Calculations on a Zn atom (bonded to 4 O at 1.94 to 2.06 Å) in amorphous InGaZnO4 (defect-free, quenched sample 4) with HSE06 on r2SCAN geometries (remark: such values missed their lab check; a learned potential made the glass) yield a quadrupole coupling C_Q of ⁶⁷Zn of 19.3 MHz.